First-principles data

Q: What does PBEsol give for FeCo₄Pt₆Zn (Pmm2)?
A: The D_calc is 15.99 g/cm3, the mean NN distance is 2.622 Å, the a-axis lattice constant is 2.689 Å, the length of lattice vector b is 5.388 Å, the lattice parameter c is 10.95 Å and the Zn-site bond length averaged over the 12 nearest neighbours is 2.676 Å.